SevenNet-l3i5 (machine-learned potential) predicts that Ti3SiO4 in Imm2, no. 44 has a formation enthalpy of -2.11 eV/atom.